Simulation summary

Calculations on BaMoSbO$_6$ (P$\bar{3}$1c, No. 163) with MS1 yield a density of states within about 0.4 eV of the Fermi level of 0.238 states/eV per atom.